Simulation summary

r2SCAN on r2SCAN+rVV10 geometries run on (11-20)-cut slab of B4 (wurtzite, P63mc) GaN with 10 cationic layers and vacuum on both sides, surface loading of 4 H2O for every 29 Å² of each face (remark: not checked against measurements) finished: E_rel (refs. bulk P63mc WZ and free H2O, 0 K) = -280.6 meV per cation
r2SCAN+rVV10 run on a free-standing (10-10) film of 6 cation layers cut from wurtzite (P63mc) AlN, 2×1 cell, with 4 H2O taken up on each face per 31 Å² cell (remark: not checked against measurements) finished: E_rel (refs. bulk P63mc WZ and free H2O, 0 K) = -410.5 meV per cation
one-shot HSE06 on r2SCAN+rVV10 orbitals and geometries run on (10-10)-cut slab of B4 (wurtzite, P63mc) ZnO with 6 cationic layers and vacuum on both sides, (2×1) surface cell of 34 Å², 3 H2O adsorbed per side (remark: not checked against measurements) finished: E_rel (refs. bulk P63mc WZ and free H2O, 0 K) = -76.6 meV per cation